MACE-MPA-0 (machine-learned potential) run on Ge4 Ir1 Ni2 (R-3m) (remark: without LO-TO splitting) finished: top optical phonon = 232 cm⁻¹
RS-DDH run on Pt1 S10 Sn2 Zr2 (P-3m1), under 0.5 GPa finished: theoretical smallest direct gap = 1.890 eV
PBEsol run on Al1 In1 P2 (Cm) finished: bulk modulus = 76 GPa
EAM (force field) run on Co2 Ta3 W1 (Fmm2), under biaxial strain of +1.5% in the (001) plane finished: energy relative to the unstrained cell = 6.335 meV/atom, mean in-plane stress, positive in tension = 4.343 GPa
GW (G0W0 from HSE06) run on BaO (P42/mnm) finished: theoretical smallest direct gap = 3.406 eV [experimental value: BaO (NaCl type, Fm-3m): smallest direct gap 3.98 eV (single crystal, 2 K, direct gap at X point)]
PET-OMAD-S (machine-learned potential) run on Al3 As2 Sb1 (I-4m2) finished: volume = 24.9 Å³ per atom
PBEsol run on Ac1 K2 Sc1 Se4 (P2/m) finished: static permittivity = 17.8
PET-OMAD-S (machine-learned potential) run on Hf1 P2 Ti3 (I4mm) finished: shear modulus (Hill average) = 76.13 GPa, Young's modulus (Hill average) = 195.6 GPa, elastic constant C11 = 211.1 GPa, elastic constant C12 = 141.3 GPa, elastic constant C13 = 89.11 GPa, elastic constant C33 = 301.8 GPa